First-principles data

[r2SCAN] Ba₂CrOsO₆ (Fm3̄m, cubic): energy of formation = -2.39 eV/atom
[r2SCAN+rVV10] ordered SbBr₂.₅Cl₀.₅ (P1, triclinic): energy of formation = -0.69 eV/atom